{"formula": "near-interface arsenic vacancy in the Al2O3/In-terminated InAs(001) stack", "case": "2.0 Å into the InAs from interface 1, the upper cation-terminated (001) face of InAs against Al2O3", "xc": "HISS", "remark": "one site in one model; one charge is only metastable; includes a wider rearrangement of the stack; the same calculation in HSE06 missed its lab check", "-2/-3 CTL relative to the InAs VBM [eV]": 1.35}
{"formula": "near-interface arsenic vacancy in the HfO2/In-terminated InAs(001) stack", "case": "8.1 Å into the InAs from interface 1, the upper cation-terminated (001) face of InAs against HfO2, at a site bonded to 4 In", "xc": "TASK", "remark": "one site in one model; one charge is only metastable; the same calculation in HSE06 missed its lab check", "+3/+1 CTL relative to the InAs VBM [eV]": -0.27, "+2/+1 CTL relative to the InAs VBM [eV]": -0.60, "+1/0 CTL relative to the InAs VBM [eV]": 0.61, "-1/-2 CTL relative to the InAs VBM [eV]": 1.28}